Simulation summary

hydrogenated amorphous silicon (a-Si:H) containing 10% hydrogen (H12Si108 supercell), reaction Si-Si + HBr → Si-Br + H-Si of one molecule with one Si-Si bond, one bond picked for low E_TS, r = 2.43 Å, attacked Si coordination: 4 Si, leaving Si coordination: 4 Si at 94°/104°/126° to the bond / PBE0-D3(BJ) on r2SCAN+rVV10 geometries (remark: a learned potential made the glass) / calculated gap of the cell at Γ (before the molecule comes) 2.33 eV / calculated gap of the cell at Γ (with the molecule beside it, before it reacts) 2.35 eV / calculated gap of the cell at Γ (at the transition state) 2.36 eV / calculated gap of the cell at Γ (in the product) 2.35 eV
amorphous InGaZnO4, reaction Ga-O + NH3 → Ga-NH2 + H-O of one molecule with one Ga-O bond, at one 1.84 Å bond picked as typical, with the attacked Ga bonded to 4 O, and the leaving O to 2 Ga and 1 Zn at angles of 118° and 122° to the bond / PBE0-D3(BJ) on r2SCAN+rVV10 geometries (remark: a learned potential made the glass) / calculated gap of the cell at Γ (before the molecule comes) 3.24 eV / calculated gap of the cell at Γ (with the molecule beside it, before it reacts) 3.47 eV
amorphous-phase La2Si2O7, reaction Si-O + H2 → Si-H + H-O of one molecule with one Si-O bond, one site chosen for a low-lying TS, bond length 1.63 Å, attacked Si neighbors: 4 O, leaving O neighbors: 1 Si + 2 La, angles to the bond: 99°, 124° / r2SCAN+rVV10 (remark: a learned potential made the glass; the highest of 2 saddles; a higher saddle may lie on the way) / calculated gap of the cell at Γ (at the transition state) 3.61 eV
amorphous Y2Si2O7, reaction Si-O + NH3 → Si-NH2 + H-O of one molecule with one Si-O bond, at one 1.61 Å bond picked for a low transition state, with the attacked Si bonded to 4 O, and the leaving O to 1 Si and 2 Y at angles of 88° and 141° to the bond / PBE0-D3(BJ) on r2SCAN+rVV10 geometries (remark: a learned potential made the glass; the highest of 2 saddles; the attacked bond doesn't fully break) / calculated gap of the cell at Γ (at the transition state) 6.52 eV
amorphous-phase Nb2O5, reaction Nb-O + H2 → Nb-H + H-O of one molecule with one Nb-O bond, attack on Nb bonded to 7 O, cleaving one typical 1.89 Å bond to O that bridges 2 Nb at 139° / PBE0-D3(BJ) on r2SCAN+rVV10 geometries (remark: a learned potential made the glass) / calculated gap of the cell at Γ (before the molecule comes) 4.86 eV / calculated gap of the cell at Γ (with the molecule beside it, before it reacts) 4.86 eV
amorphous GeSe2, reaction Ge-Se + HBr → Ge-Br + H-Se of one molecule with one Ge-Se bond, at one 2.5 Å bond picked for a low transition state, with the attacked Ge bonded to 3 Se, and the leaving Se to 2 Ge at an angle of 93° to the bond / PBE0-D3(BJ) on r2SCAN+rVV10 geometries (remark: a learned potential made the glass) / calculated gap of the cell at Γ (before the molecule comes) 2.39 eV / calculated gap of the cell at Γ (with the molecule beside it, before it reacts) 2.40 eV / calculated gap of the cell at Γ (at the transition state) 2.61 eV / calculated gap of the cell at Γ (in the product) 2.44 eV
amorphous WO3, reaction W-O + NH3 → W-NH2 + H-O of one molecule with one W-O bond, at one 1.83 Å bond picked for a low product, with the attacked W bonded to 6 O, and the leaving O to 2 W at an angle of 112° to the bond / PBE0-D3(BJ) on r2SCAN+rVV10 geometries (remark: a learned potential made the glass; its cells are open ones, with large voids) / calculated gap of the cell at Γ (before the molecule comes) 4.34 eV / calculated gap of the cell at Γ (with the molecule beside it, before it reacts) 4.43 eV
non-crystalline SiBCN with 8 atom % H (represented by Si28B24N54C8H10), reaction B-N + CH3OH → B-OCH3 + H-N of one molecule with one B-N bond, for one 1.45 Å bond chosen for a low-energy transition state, attacked B bonded to 3 N, leaving N bonded to 1 H and 2 B at 104° and 118° to that bond / PBE0-D3(BJ) on r2SCAN+rVV10 geometries (remark: the glass is a bond-switching model; this glass's gap and easiest reactions may be those of defects) / calculated gap of the cell at Γ (before the molecule comes) 4.09 eV / calculated gap of the cell at Γ (with the molecule beside it, before it reacts) 4.25 eV
amorphous-phase Ta2O5, reaction Ta-O + H2S → Ta-SH + H-O of one molecule with one Ta-O bond, attack on Ta bonded to 6 O, cleaving one typical 1.87 Å bond to O that bridges 2 Ta at 135° / r2SCAN+rVV10 (remark: a learned potential made the glass; the molecule splits at another bond first; the attacked bond doesn't fully break) / calculated gap of the cell at Γ (in the product) 3.15 eV